Simulation summary

Within WC, rocksalt CaS is found to have a m_e* of 0.42 m0. Cd4SSe3 (P3m1) was studied in SCAN, where its ΔH_f equals -0.7 eV per atom. Within DFT (PBE), Ti3Ru2Al3 (Pmm2) (-1.6% uniaxial strain along [100]) is found to have a volume per atom of 15 Å3/atom. NaO (Immm) (-3.6% biaxial strain in the (010) plane, other dimensions held) was studied in DFT (PBEsol), where its harmonic mean of the directional hole effective masses equals 2.619 m0. FeB-type TiSi (#62) (applied [010]–[100] shear of +1.2%) was studied in DFT (PBE), where its N(E) within ~0.2 eV of E_F equals 0.314 states/eV per atom, its E(ε) − E(0) equals 0.983 meV per atom and its shearing stress equals 1.756 GPa. Fe3CoPt4Ni4 (Pmm2) was studied in DFT (PBEsol), where its N(E) within ~0.4 eV of E_F equals 0.906 states/eV per atom, its spin polarization around the Fermi energy equals -52.56 % and its largest atomic spin magnetic moment equals 3.149 μB. BiSbTe3 (#26) ((001)-plane biaxial strain: +1.6%, cell clamped out of plane) was studied in PBE+D3(BJ), where its m_e* equals 0.10 m0. Within CHGNet 0.3.0+D3(BJ) (machine-learned potential), EuBaHfTiO6 (#216) is found to have a volume per atom of 13 Å3/atom. Zr3Si3N8 (C2) was studied in HSE06@PBE, where its theoretical minimum direct band gap equals 2.842 eV. When Cu3AsSe4 (I-42m) is measured, the band gap is 0.88 eV (298 K). Within PBE+D3, famatinite-type Cu3AsSe4 is found to have a theoretical bandgap energy of 0.0 eV. Within PBE+U, Mg2Ni2OF6 (Fd-3m) is found to have a volume per atom of 11 Å3/atom. Experimentally, unstrained SiC (3C, F-43m) has a smallest direct gap of 6.0 eV (298 K). Within GW (G0W0 from PBE), 3C-SiC (#216) ((111)-plane biaxial strain: +3%, cell clamped out of plane) is found to have a theoretical minimum direct band gap of 5.315 eV. Within WC, Rb2CaH4 (#139) ((110) plane strained biaxially by -1%) is found to have a harmonic mean of the directional hole effective masses of 1.335 m0, an E(ε) − E(0) of 0.544 meV per atom and an average in-plane stress (tensile positive) of -0.443 GPa. Experiment gives Ni (Fm-3m) a = 3.524 Å (fcc). Within DFT (PBEsol), face-centered cubic Ni is found to have a mean nearest-neighbour (NN) spacing of 2.448 Å, a cell parameter a of 3.461 Å and an avg. NN distance at the Ni site (12 neighbors) of 2.448 Å. Within DFT (PBEsol), Pt3NiSi4 (#36) ((001)-plane biaxial strain: -3%, cell clamped out of plane) is found to have a mean nearest-neighbour (NN) spacing of 2.329 Å, a minimum first-shell coordination distance d_min of Ni of 2.297 Å and a first-shell Ni bond distance (max.) of 2.841 Å. Within DFT (PBEsol), Sr2TiNbO6 (#87) is found to have a cell parameter a of 5.579 Å, a lattice parameter c of 7.942 Å, a density of 5.535 g/cc, a mean nearest-neighbour (NN) spacing of 2.111 Å, a minimum first-shell coordination distance d_min of Ti of 1.971 Å and a first-shell Ti bond distance (max.) of 1.974 Å. Within DFT (PBEsol), HfZr2SiO8 (Pmmm) is found to have a m_e* of 0.56 m0. ordered Cd0.5Zn0.5Se (#156) (ε_[1-100] = -3%, uniaxial) was studied in DFT (PBEsol), where its cell parameter a equals 4.051 Å, its lattice parameter c equals 6.874 Å, its density equals 5.583 g/cc, its mean nearest-neighbour (NN) spacing equals 2.483 Å, its minimum first-shell coordination distance d_min of Cd equals 2.593 Å and its first-shell Cd bond distance (max.) equals 2.622 Å. Measurements on ZnS (phase not stated) find an electron mass of 0.28 m_e (at Γ). Within PBE+D3(BJ)+U, 6H-ZnS is found to have a m_e* of 0.18 m0. Ag2I3 (#167) was studied in GFN1-xTB (tight binding), where its N(E) within ~0.2 eV of E_F equals 1.035 states/eV per atom, its elastic stiffness c11 equals 60.50 GPa, its elastic stiffness c12 equals 51.19 GPa, its elastic stiffness c13 equals 44.39 GPa, its elastic stiffness c33 equals 57.52 GPa and its elastic stiffness c44 equals -11.85 GPa. Within SevenNet-0 (machine-learned potential), ordered Ta0.25Nb0.75Se2 (#10) is found to have a volume per atom of 24 Å3/atom. Within PBE+D3, Ba3Ge2 (#96) (remark: doubtful: it includes the strain energy of another functional's geometry) is found to have a ΔH_f of -0.7 eV per atom. Within HSE06 hybrid DFT, ordered Si0.25Ge0.75O2 (#5) (ε_[010] = +1%, uniaxial) is found to have a theoretical minimum direct band gap of 5.788 eV. When Ir (A1 (fcc), Fm-3m) is measured, the shear modulus is 208.88 GPa. When Ir (fcc, Fm-3m) is measured, the Young's modulus is 515 GPa. hexagonal close-packed Ir was studied in vdW-DF, where its N(E) within ~0.2 eV of E_F equals 1.323 states/eV per atom, its Hill-averaged shear modulus G_H equals 115.4 GPa, its Young's modulus (Voigt–Reuss–Hill average) equals 306.8 GPa and its total energy with respect to the face-centered cubic phase equals 70.76 meV per atom.